{"compound": "tetragonal AgAlSiTe4", "space_group": "I-4, #82", "method": "r2SCAN meta-GGA", "a [angstrom]": 6.165, "unit-cell parameter c [angstrom]": 11.47, "density [g/cm^3]": 5.129, "avg. NN distance r_NN [angstrom]": 2.591, "mean Te–neighbor distance (3 nearest neighbors) [angstrom]": 2.663}